Simulation summary

GGA-PBEsol predicts that RbUF6 (R-3) has an elastic constant C44 of 3.86 GPa, a largest spin moment on one atom of 0.838 μB, a Poisson's ratio (Hill average) of 0.250, a longitudinal speed of sound in a polycrystal of 1.966 km/s, a transverse speed of sound in a polycrystal of 1.136 km/s and an elastic Debye temperature of 143.2 K. PET-MAD-S 1.6 (machine-learned potential) gives Ga5N2PAs2 (R3m) an elastic constant C44 of 50.48 GPa, a Poisson's ratio (Hill average) of 0.267, a Vickers hardness (empirical estimate) of 7.959 GPa, a longitudinal speed of sound in a polycrystal of 5.580 km/s, a transverse speed of sound in a polycrystal of 3.145 km/s and an elastic Debye temperature of 402.2 K. GGA-PBEsol predicts that TiCoNi2Ge2 (P4mm) (remark: doubtful: the cell is unstable against strain in DFT) has an elastic constant C44 of 25.95 GPa, a Poisson's ratio (Hill average) of 0.376, a longitudinal speed of sound in a polycrystal of 5.306 km/s, a transverse speed of sound in a polycrystal of 2.365 km/s and an elastic Debye temperature of 338.7 K. MACE-MPA-0 (machine-learned potential) gives Na2InBiBr6 (R3) an elastic constant C44 of 5.75 GPa, a Poisson's ratio (Hill average) of 0.351, a longitudinal speed of sound in a polycrystal of 2.331 km/s, a transverse speed of sound in a polycrystal of 1.117 km/s and an elastic Debye temperature of 113.4 K.